First-principles data

At the DFT (r2SCAN) level, Hf2Be2C3 in R-3m shows a logarithmic average phonon frequency ω_log of 43.4 meV and a twice the first moment of the Eliashberg function α²F(ω) in r2SCAN of 650 meV².
At the DFT (r2SCAN) level, Sc4GeS3 in R-3m (spin-orbit: if heavy) shows a logarithmic average phonon frequency ω_log of 18.5 meV, a clean-limit λ_L (r2SCAN, SOC-corrected where applicable) of 65 nm, a r2SCAN superconducting coherence length in the clean limit, including any spin-orbit correction of 318 nm, a r2SCAN Fermi-surface spread of the superconducting gap Δ_k, including any spin-orbit correction of 95 % and a product λ⟨ω²⟩ of EPC constant and mean square phonon frequency in r2SCAN, with any SOC correction of 251 meV².
According to DFT (r2SCAN), LiPdGe in P63/mmc (spin-orbit: if heavy) has a logarithmic average phonon frequency ω_log of 6.5 meV, a clean-limit λ_L (r2SCAN, SOC-corrected where applicable) of 40 nm, a r2SCAN superconducting coherence length in the clean limit, including any spin-orbit correction of 134 nm, a r2SCAN Fermi-surface spread of the superconducting gap Δ_k, including any spin-orbit correction of 59 % and a product λ⟨ω²⟩ of EPC constant and mean square phonon frequency in r2SCAN, with any SOC correction of 154 meV².
At the DFT (PBEsol) level, Sc4Nb5C4N5 in P-3m1 shows a logarithmic average phonon frequency ω_log of 28.0 meV, a λ_L (clean limit) of 68 nm, a ξ_0 (clean limit) of 39 nm, a Fermi-surface variation of the superconducting energy gap Δ of 78 % and a product λ⟨ω²⟩ of EPC constant and mean square phonon frequency of 1195 meV².
At the DFT (r2SCAN) level, TcRh in Pmma (spin-orbit: if heavy) shows a logarithmic average phonon frequency ω_log of 23.1 meV, a clean-limit λ_L (r2SCAN, SOC-corrected where applicable) of 37 nm, a r2SCAN superconducting coherence length in the clean limit, including any spin-orbit correction of 4105 nm and a product λ⟨ω²⟩ of EPC constant and mean square phonon frequency in r2SCAN, with any SOC correction of 208 meV².
At the DFT (r2SCAN) level, D88 pentatitanium trisilicide (spin-orbit: if heavy) shows a logarithmic average phonon frequency ω_log of 24.0 meV and a product λ⟨ω²⟩ of EPC constant and mean square phonon frequency in r2SCAN, with any SOC correction of 199 meV².
At the DFT (PBEsol) level, Ti8N7 in Fm-3m shows a logarithmic average phonon frequency ω_log of 36.8 meV, a λ_L (clean limit) of 61 nm, a ξ_0 (clean limit) of 12 nm, a Fermi-surface variation of the superconducting energy gap Δ of 39 % and a product λ⟨ω²⟩ of EPC constant and mean square phonon frequency of 1704 meV².
According to DFT (r2SCAN), LiBe3Al4B4 in P-43m (spin-orbit: if heavy) has a logarithmic average phonon frequency ω_log of 48.3 meV and a product λ⟨ω²⟩ of EPC constant and mean square phonon frequency in r2SCAN, with any SOC correction of 710 meV².
According to DFT (PBEsol), ZrMoGe in Cmce has a logarithmic average phonon frequency ω_log of 15.5 meV, a λ_L (clean limit) of 69 nm, a ξ_0 (clean limit) of 122 nm, a Fermi-surface variation of the superconducting energy gap Δ of 69 % and a product λ⟨ω²⟩ of EPC constant and mean square phonon frequency of 208 meV².
At the DFT (PBEsol) level, Nb6InSi in F4132 shows a logarithmic average phonon frequency ω_log of 16.8 meV, a λ_L (clean limit) of 127 nm, a ξ_0 (clean limit) of 3 nm, a Fermi-surface variation of the superconducting energy gap Δ of 22 % and a product λ⟨ω²⟩ of EPC constant and mean square phonon frequency of 593 meV².
At the DFT (PBEsol) level, V2Cr2SiB6 in Cmmm shows a logarithmic average phonon frequency ω_log of 42.2 meV and a product λ⟨ω²⟩ of EPC constant and mean square phonon frequency of 639 meV².
At the DFT (r2SCAN) level, Na5C4S2 in Cmcm shows a logarithmic average phonon frequency ω_log of 48.8 meV, a clean-limit London penetration depth (r2SCAN) of 84 nm, a ξ_0 (clean limit, r2SCAN) of 185 nm, a relative spread of the superconducting gap Δ_k across the Fermi surface in r2SCAN of 91 % and a twice the first moment of the Eliashberg function α²F(ω) in r2SCAN of 4752 meV².